Simulation summary

GeSi2N4 [Cc, #9], carbon substituting for nitrogen (site 2 of 4), 1 in every 16 substituted by GGA-PBE (remark: doubtful) => substitution energy 2.72 eV
ordered AlAs0.5Sb0.5 [P-4m2, #115], sulfur substituting for arsenic, 1 in every 8 substituted by MACE-MPA-0 (machine-learned potential) => substitution energy -0.31 eV
Cr2AlB2 MAB phase, cadmium substituting for aluminum, biaxially strained by +1% in the ordered crystal's own (100) plane, 1 out of 5 by SevenNet-0 (machine-learned potential) => substitution energy 2.37 eV
VAsO5 [Pmn21], Mo substituting for As, 1 in 4 by PBE+D3(BJ) => substitution energy -4.02 eV